{"formula": "amorphous SiO2 with a surface OH concentration of 4.1 per nm²", "case": "reaction O-H* + (O)2SiH(NMe2)* → (O)3SiH* + HNMe2 (later ligand exchange; following O-H* + SiH(NMe2)3 → O-SiH(NMe2)2* + HNMe2 and then O-H* + O-SiH(NMe2)2* → (O)2SiH(NMe2)* + HNMe2; the grafted Si is bonded to two O of the surface), 1.45 nm² cell", "xc": "rev-vdW-DF2//r2SCAN+rVV10", "remark": "not checked against measurements; one patch of a glass that a learned potential made", "reaction energy to the separated products at the best site found [eV]": 0.90}
{"formula": "reaction Ru(Me-amd)(CO)* → Ru(Me-amd)* + CO* on Ru(0001)", "case": "Me-amd: N,N'-dimethylacetamidinate", "xc": "optB88-vdW//rev-vdW-DF2", "remark": "this method puts whole depositions too far uphill", "Δ_rE for separately adsorbed species [eV]": 0.29}
{"formula": "bare Mo(110)", "case": "reaction RuO4 → Ru* + O* + O* + O* + O*, 1.12 nm² cell", "xc": "r2SCAN+rVV10", "remark": "not checked against measurements", "ΔE, separated reactants → adsorbed products, annealed surface [eV]": -14.06}